DFT results

| formula | symmetry | theory | compression modulus [GPa] |
|---|---|---|---|
| ordered In0.75Ga0.25As | P-4m2 | PET-OMAD-S (machine-learned potential) | 54 |
| IrRh3 | Pm-3m | PET-OMAD-S (machine-learned potential) | 297 |
| TaSiC2 | P-6m2 | PET-OMat-S (machine-learned potential) | 190 |
| HfTi3C4 | P4/mmm | PET-MAD-S 1.6 (machine-learned potential) | 229 |